Computed values

Ca6InO8 in Fm-3m, neutral O vacancy (5-fold site), 30-atom cell, from the pure elements
functional: SevenNet-l3i5 (machine-learned potential)
energy of formation: 1.09 eV

Ta2RuFe3 in P63/mmc, neutral Fe vacancy, 36-atom cell, from the pure elements
functional: GGA-PBEsol
remark: doubtful
energy of formation: 2.20 eV

BaSnZnSb₂ in Cc, neutral Ba-site vacancy, pure-element reservoirs, 30-atom supercell
functional: HSE06 hybrid DFT
remark: doubtful: it includes the strain energy of another functional's geometry
energy of formation: 3.07 eV

Sc₈C₃Se₄O in R3̄m, neutral interstitial H atom, pure-element reservoirs, 32-atom supercell
functional: GGA-PBEsol
energy of formation: 0.17 eV

Ti₅P₃ in P6₃/mcm, neutral Ti-site vacancy (8-fold site), phosphorus-rich, 32 atoms/cell
functional: r²SCAN-L
remark: doubtful: it includes the strain energy of another functional's geometry
energy of formation: -0.49 eV

TiMo3C2N2 in P-6m2, neutral Mo vacancy (next to 3 C and 3 N), 32-atom cell, from the pure elements
functional: rSCAN
remark: doubtful: it includes the strain energy of another functional's geometry
energy of formation: 2.51 eV

Ga₃Al₃AsSb₅ in Pm, neutral antisite Sb on the Al sublattice (next to 1 As and 3 Sb), pure-element reservoirs, 24-atom supercell
functional: PET-MAD-S 1.6 (machine-learned potential)
energy of formation: 1.96 eV

Ni₃AuSb₈ in R3̄, neutral antisite Sb on the Ni sublattice, pure-element reservoirs, 48-atom supercell
functional: AM05
remark: doubtful: it includes the strain energy of another functional's geometry
energy of formation: 1.18 eV

PtNiAgAl₃ in P3m1, neutral Ag self-interstitial, pure-element reservoirs, 24-atom supercell
functional: PET-OMAD-S (machine-learned potential)
remark: doubtful: a label or description may not fit the structure that was computed
energy of formation: 1.69 eV

CaMn2NAs in Cmcm, neutral Mn-on-As antisite, 30-atom cell, from the pure elements
functional: DFT-LDA
remark: doubtful: it includes the strain energy of another functional's geometry
energy of formation: 3.87 eV

Zr5Pb3Sb in P63/mcm, neutral Pb-on-Zr antisite (8-fold site), 36-atom cell, from the pure elements
functional: PET-MAD-S 1.6 (machine-learned potential)
energy of formation: 1.92 eV

Ba₄SeTe₃ in Pmmm, neutral Ba-site vacancy (site 1 of 3), pure-element reservoirs, 32-atom supercell
functional: PET-OMat-S (machine-learned potential)
energy of formation: 5.55 eV

Ba₂Pt₄Ga₃Sn in P4̄m2, neutral Pt-site vacancy (site 1 of 3), pure-element reservoirs, 30-atom supercell
functional: r²SCAN+SOC
remark: doubtful: it includes the strain energy of another functional's geometry
energy of formation: 1.14 eV

AgSnBi in R3̄m, neutral Sn-site vacancy, pure-element reservoirs, 24-atom supercell
functional: PET-MAD-S 1.6 (machine-learned potential)
energy of formation: 1.51 eV

Ti₂VO₅ in C2/c, neutral O-site vacancy (next to 2 Ti and 1 V), pure-element reservoirs, 32-atom supercell
functional: HSE06 hybrid DFT
remark: doubtful: it includes the strain energy of another functional's geometry
energy of formation: 6.05 eV

Ge₂Si₃C₃ in Amm2, neutral C-site vacancy (site 2 of 2), pure-element reservoirs, 32-atom supercell
functional: vdW-DF-cx
remark: doubtful: it includes the strain energy of another functional's geometry
energy of formation: 0.94 eV